Simulation summary

r²SCAN predicts that HfNbCSi [Pmn21] (remark: doubtful: it includes the strain energy of another functional's geometry) has a formation energy from the elements of -0.52 eV/atom.

WC gives GaPS₂Se₂ [C2] a cell volume per atom of 23.8 Å³/atom.

HSEsol predicts that ferrous pyrophosphate (Fe$_2$P$_2$O$_7$) [C2/m] has a magnetization M of 0.73 μB/atom.

r²SCAN gives GaNi$_2$Si [P4/mmm] a calculated bandgap of 0.00 eV.

r²SCAN gives Ta$_2$Se$_3$ [P2$_1$/m] a density of states within about 0.2 eV of the Fermi energy of 0.398 states/eV per atom.

SG4 predicts that ZnSiAs2 [R3m] (+1% biaxial strain in the (11-20) plane) has a cell volume per atom of 21.7 Å³/atom.

PET-OMat-S (machine-learned potential) gives Ti$_6$O [P$\bar{3}$1m] (+3.6% uniaxial deformation along [0001]) a lowest zone-center optical phonon frequency (negative if imaginary) of 142.5 1/cm.

HISS predicts that NiPtCo$_2$ [I4/mmm] has a density of states within about 0.2 eV of the Fermi energy of 0.420 states/eV per atom, a spin polarization near the Fermi level of -55.29 % and a largest atomic spin magnetic moment of 2.461 Bohr magnetons.

PET-OMAD-S (machine-learned potential) gives AlScN$_2$ [R$\bar{3}$m] (at 7.5 gigapascals) a cell volume per atom of 9.4 Å³/atom.

PBEsol gives TiVTa6 [P4/mmm] an electrical resistivity at 300 K of 28.2 μΩ cm.

PET-OMat-S (machine-learned potential) predicts that CdAgLaP$_2$ [P3m1] has a K$_0$ of 71 GPa.

PBEsol gives NiPdGe$_2$Si$_2$ [R$\bar{3}$m] (remark: without LO-TO splitting) a maximum zone-center phonon frequency (no LO-TO splitting) of 282 1/cm.